Computed values

intermetallic PaPt3 in #221 was studied in DFT-PBE, where its density ρ equals 18.46 g cm⁻³, its energy relative to competing phases equals 160 meV/atom, its cohesive energy (E_coh) equals 6.76 eV per atom and its DOS at E_F equals 1.80 per eV per atom. gadolinium beryllium boride (GdBeB) in #194 was studied in DFT-r2SCAN, where its density ρ equals 6.72 g cm⁻³, its energy relative to competing phases equals 168 meV/atom, its cohesive energy (E_coh) equals 4.85 eV per atom and its DOS at E_F equals 0.50 per eV per atom. Within DFT-r2SCAN, Y2Al3Si2 in C2/m is found to have a density ρ of 3.92 g cm⁻³, an energy relative to competing phases of -3 meV/atom, a cohesive energy (E_coh) of 4.63 eV per atom and a DOS at E_F of 0.27 per eV per atom. cobalt selenide (Co5Se6) in #148 was studied in DFT-r2SCAN, where its density ρ equals 7.17 g cm⁻³, its energy relative to competing phases equals 65 meV/atom, its cohesive energy (E_coh) equals 3.79 eV per atom and its DOS at E_F equals 0.34 per eV per atom. Within DFT-r2SCAN, intermetallic ThFe2Be2 in #69 is found to have a density ρ of 8.15 g cm⁻³, a cohesive energy (E_coh) of 4.46 eV per atom and a DOS at E_F of 0.661 per eV per atom. CrTcSbO6 in #113 was studied in r2SCAN+U, where its density ρ equals 6.20 g cm⁻³ and its energy relative to competing phases equals 14 meV/atom. Within DFT-r2SCAN, intermetallic Zr2Cu3Al3 in #229 is found to have a density ρ of 5.89 g cm⁻³, an energy relative to competing phases of 161 meV/atom, a cohesive energy (E_coh) of 4.53 eV per atom and a DOS at E_F of 0.62 per eV per atom. intermetallic Rh2FeSn in #139 was studied in DFT-r2SCAN, where its density ρ equals 10.57 g cm⁻³, its energy relative to competing phases equals -22 meV/atom, its cohesive energy (E_coh) equals 5.09 eV per atom and its DOS at E_F equals 0.26 per eV per atom. Li4BiSe2Br3 in #166 was studied in r2SCAN+D4, where its density ρ equals 4.77 g cm⁻³ and its energy relative to competing phases equals 13 meV/atom. Within r2SCAN+rVV10, cesium palladium arsenide (Cs2PdAs2) in #63 is found to have a density ρ of 5.12 g cm⁻³, an energy relative to competing phases of 210 meV/atom, a cohesive energy (E_coh) of 2.87 eV per atom and a DOS at E_F of 0.43 per eV per atom. K2CrOF5 in #63 was studied in r2SCAN+U, where its density ρ equals 2.97 g cm⁻³ and its energy relative to competing phases equals 52 meV/atom. trimanganese tetraoxide in #121 was studied in r2SCAN+U, where its density ρ equals 4.08 g cm⁻³. Experiment gives Mn3O4 (hausmannite, I41/amd) a density of 4.86 g/cm³. V6SeS11 in P31m was studied in r2SCAN+rVV10, where its density ρ equals 3.81 g cm⁻³, its energy relative to competing phases equals 39 meV/atom and its cohesive energy (E_coh) equals 4.70 eV per atom. YbPt2Si in Cmcm (no spin) was studied in DFT-r2SCAN, where its density ρ equals 14.37 g cm⁻³, its cohesive energy (E_coh) equals 5.61 eV per atom and its DOS at E_F equals 0.83 per eV per atom. Within DFT-r2SCAN, anti-La2O3-type Mg3Sb2 is found to have a density ρ of 4.03 g cm⁻³ and an energy relative to competing phases of 22 meV/atom. When it is measured, the density is 4.01 g/cm³ (α, calculated from X-ray cell). NiAs-type MgTe in P63/mmc was studied in DFT-r2SCAN, where its density ρ equals 4.79 g cm⁻³ and its cohesive energy (E_coh) equals 2.99 eV per atom. Experimentally, MgTe (phase not stated) has a cohesive energy of 132 kcal/mol (four-coordinate structure). Experimentally, MgTe (wurtzite, P63mc) has a density of 3.86 g/cm³ (calculated density). Within DFT-PBE, barium dysprosium cobalt oxide (BaDy2CoO5) in #71 is found to have a density ρ of 7.98 g cm⁻³, an energy relative to competing phases of 66 meV/atom and a DOS at E_F of 0.22 per eV per atom. thulium gold aluminum germanide (TmAuAl4Ge2) in #166 was studied in DFT-r2SCAN, where its density ρ equals 6.62 g cm⁻³, its energy relative to competing phases equals -25 meV/atom and its DOS at E_F equals 0.17 per eV per atom. Within DFT-r2SCAN, rubidium bismuth cadmium fluoride (RbBiCdF6) in #174 is found to have a density ρ of 6.70 g cm⁻³, an energy relative to competing phases of 34 meV/atom and a cohesive energy (E_coh) of 3.69 eV per atom. Within DFT-r2SCAN, UNi2Al3 in P6/mmm is found to have a density ρ of 7.71 g cm⁻³, an energy relative to competing phases of 4 meV/atom, a cohesive energy (E_coh) of 4.79 eV per atom and a DOS at E_F of 0.46 per eV per atom. Within DFT-PBEsol, triclinic copper(II) tungstate is found to have a density ρ of 7.77 g cm⁻³. In the lab, it shows a density of 7.5 g/cm³ (298 K). Within r2SCAN+U, Na2NiAlO4 in C2/m is found to have a density ρ of 4.24 g cm⁻³ and an energy relative to competing phases of 24 meV/atom. Lu4O5Se in #164 was studied in r2SCAN+rVV10, where its density ρ equals 10.05 g cm⁻³ and its cohesive energy (E_coh) equals 7.14 eV per atom. intermetallic Li2BaSn in #225 was studied in DFT-r2SCAN, where its density ρ equals 4.34 g cm⁻³, its energy relative to competing phases equals 50 meV/atom, its cohesive energy (E_coh) equals 2.63 eV per atom and its DOS at E_F equals 0.08 per eV per atom. Within r2SCAN+U, potassium sodium silver fluoride (KNa2Ag2F5) in #166 is found to have a density ρ of 4.62 g cm⁻³. Li4B3N3Se2 in #155 was studied in DFT-r2SCAN, where its density ρ equals 2.60 g cm⁻³, its energy relative to competing phases equals 46 meV/atom and its cohesive energy (E_coh) equals 5.05 eV per atom. sodium gold chloride (NaAuCl2) in #12 was studied in r2SCAN+rVV10, where its density ρ equals 4.83 g cm⁻³ and its cohesive energy (E_coh) equals 3.07 eV per atom. Within DFT-r2SCAN, zirconium cobalt silicide (Zr2Co3Si) in #166 is found to have a density ρ of 7.87 g cm⁻³, an energy relative to competing phases of 63 meV/atom, a cohesive energy (E_coh) of 5.51 eV per atom and a DOS at E_F of 0.62 per eV per atom. Gd3CSe2F in #194 was studied in DFT-PBE, where its density ρ equals 7.64 g cm⁻³, its energy relative to competing phases equals 89 meV/atom and its cohesive energy (E_coh) equals 5.44 eV per atom. thulium palladium germanide (TmPdGe2) in #71 was studied in DFT-r2SCAN, where its density ρ equals 9.26 g cm⁻³, its energy relative to competing phases equals 34 meV/atom and its DOS at E_F equals 0.33 per eV per atom. nickel molybdenum oxide (NiMo2O7) in #4 was studied in DFT-r2SCAN, where its density ρ equals 5.40 g cm⁻³ and its cohesive energy (E_coh) equals 5.43 eV per atom. Within DFT-r2SCAN, ScGa5(BO3)6 in #2 is found to have a density ρ of 4.69 g cm⁻³, an energy relative to competing phases of 6 meV/atom and a cohesive energy (E_coh) of 6.04 eV per atom.